{"formula": "amorphous HfO₂ bearing 6.7 OH groups per square nanometer", "case": "surface Hf atom (bonded to 6 O, and to N of the adsorbate; 1.4 Å below the adsorbate-free surface's top heavy atom) beside intact adsorbed Ta(NMe2)5, adsorbed at a surface density of 0.84 × 10¹⁴ per cm²", "xc": "r2SCAN ΔSCF on r2SCAN+rVV10 geometries", "remark": "its lab check passed, but had no case like this; one small patch, and a learned potential made the glass; its calibration, in a metal, may not carry over; a bond of the surface opens; less sure for a transition metal in a compound", "Hf 4f7/2 binding energy (referenced to the vacuum level of the adsorbate-free surface, calibrated to one measured line) [eV]": 21.06}
{"formula": "dried a-SiO₂ with strained, exposed Si atoms and 1.4 free OH groups per nm²", "case": "Hf atom (bonded to 2 H and 12 C) of intact adsorbed HfCp2Me2, adsorbed at a surface density of 0.69 × 10¹⁴ per cm²", "xc": "HSE06 ΔSCF on r2SCAN+rVV10 geometries", "remark": "its lab check passed, but had no case like this; one small patch, and a learned potential made the glass; the surface is metastable, as it has a lower form; partly dissociated, with a bond stretched by over 18%; its calibration, in a metal, may not carry over; at best metastable, as a reacted form is lower; less sure for a transition metal in a compound", "Hf 4f7/2 binding energy (referenced to the vacuum level of the adsorbate-free surface, calibrated to one measured line) [eV]": 22.75}